Computed values

optB86b-vdW on r²SCAN geometries gives Ge migration by the vacancy mechanism in NiAl (Pm-3m) (on Al's site, paired with a vacancy of Al) (remark: not checked against measurements) a solute–vacancy binding energy (positive = attractive) of 0.22 eV. optB86b-vdW on r²SCAN geometries gives vacancy-mediated migration of tungsten in CuAl<sub>2</sub> (#140) (on Al's site, paired with a vacancy of Al) (remark: not checked against measurements) a solute–vacancy binding energy (positive = attractive) of 0.25 eV. PBEsol on r²SCAN geometries gives vacancy-mediated migration of silver in MoSi<sub>2</sub> (#139) (on Mo's site, paired with a vacancy of Mo) (remark: not checked against measurements; may not be converged with the cell's size) a solute–vacancy binding energy (positive = attractive) of 0.32 eV. r2SCAN gives vacancy-mediated migration of sodium in TiAl<sub>3</sub> (#139) (on Al's site, paired with a vacancy of Al) (remark: not checked against measurements; the host rearranges differently round the pair and the lone vacancy) a solute–vacancy binding energy (positive = attractive) of 0.04 eV. r2SCAN predicts that Ge migration by the vacancy mechanism in RuAl (Pm-3m) (on Al's site, paired with a vacancy of Al) (remark: not checked against measurements; a structure wasn't relaxed in its final electronic state; the vacancy wasn't relaxed in its final electronic state) has a solute–vacancy binding energy (positive = attractive) of 0.12 eV.